First-principles data

Compound	Space group	Case	Functional	Hf–C distance (3rd to 4th nearest C among the neighbors of Hf and of its initial site) [Å]	Hf–C stretching force constant for the 3rd to 4th nearest C among the neighbors of Hf and of its initial site [eV/Å²]	Hf–Si distance (4th nearest Si among the neighbors of Hf and of its original site) [Å]	Hf–Si bond-stretching force constant (4th closest Si atom among the neighbours of Hf and of its original site) [eV/Å²]
4H-SiC	P6_3mc, #186	Hf-for-C substitution (Hf_C), 4H phase, off-center Hf_C(h) in the +2 charge state, akin to a vacancy-interstitial complex	r2SCAN meta-GGA	2.46	2.9	3.15	-0.3